Computed values

r2SCAN+rVV10 run on (10-10) face of α-quartz SiO2 carrying 7.6 vicinal silanol groups per nm², etch step (*O)SiF3 + HF(g) → *OH + SiF4(g) (HF breaking the last Si-O back bond; once the site has reacted with 2 HF), A_cell = 1.31 nm² finished: calculated gap of the thin slab with its surface states (before the step) = 6.17 eV, calculated gap of the thin slab with its surface states (after the step, with any gaseous product gone) = 6.36 eV